Simulation summary

Calculations on PbMn2SnO8 (space group Cmmm, orthorhombic) with r2SCAN+U yield a rms displacement at 298 K (Pb, a) of 0.071 Å, a rms displacement at 298 K (Pb, b) of 0.060 Å, a rms displacement at 298 K (Pb, c) of 0.047 Å, a rms displacement at 298 K (Mn, a) of 0.054 Å, a rms displacement at 298 K (Mn, b) of 0.056 Å and a rms displacement at 298 K (Mn, c) of 0.055 Å. With DFT-r2SCAN, we obtain for PdRhO2 (space group R-3m) a superconducting temperature at other mu star (0.10) of 0.00 K and a superconducting temperature at other mu star (0.16) of 0.00 K. With DFT-r2SCAN, we obtain for Zn2(PO4)(OH) (space group P-1) (at 300 K) a lattice thermal conductivity within one 100 nm grain (a) of 2.4 W/(m K), a lattice thermal conductivity within one 100 nm grain (b) of 2.8 W/(m K) and a lattice thermal conductivity within one 100 nm grain (c) of 2.1 W/(m K). With DFT-r2SCAN, we obtain for hexagonal NiSe (space group P63/mmc) (at 600 K) a cubic forces at classical thermal displacements percent of harmonic of 28, a four phonon percent of heat carrying phonons scattering of 23 and a tunnelling percent of conductivity of 8.